Computed values

We ran PBEsol on Ge-doped tetragonal ZrO2 (P42/nmc) with 6.25% of the cation sites substituted (coherent with the (111) plane of the polar phase at +1% biaxial strain, in its own most stable orientation, one SQS supercell (Zr30Ge2O64)) (remark: the same calculation in r2SCAN+rVV10 missed its lab check) and found that its average clamped static dielectric constant is 43.7, its static εzz at fixed strain, z along the film normal and the fourfold axis at about 55° to z is 34.2, its smallest principal value of εr^S (static) is 20.4, its median principal value of the static relative permittivity tensor, constant strain is 43.3 and its largest principal static relative permittivity ε^S is 67.4. When the reaction Ir(acac)* + O* → Ir(CH3C(O)CC(CH3)O)* + OH* on Ir(211) (acac: acetylacetonate) is calculated with RPBE//rev-vdW-DF2, the activation energy relative to the separately adsorbed reactants is 1.82 eV. When Ir on Hf's site in monoclinic HfO2 (P21/c) (net spin 1 μB at charge -4 and 0 μB at charge -5, in a metastable form at charge -4) is calculated with r2SCAN (remark: it has rearranged away from the named sites; one charge is never the lowest (negative U); the host also self-traps holes; such energies were too low in their lab check), the vertical transition energy for radiative hole capture, initial charge state -5 is 2.58 eV. When the dissociative attachment process e + GeHCl2 → H⁻ + GeCl2 in the gas phase is calculated with r2SCAN-D4//ωB97X-D3(BJ) (remark: not checked against measurements), the thermodynamic threshold energy at 0 K is 0.72 eV.